First-principles data

According to rMS-RPBEl, La4Au2Zn5Ag in Fmm2 (remark: doubtful: it includes the strain energy of another functional's geometry) has an energy of mixing from La2AuAg3 and La2AuZn3 in the Pmm2 structure of -8.455 meV/atom.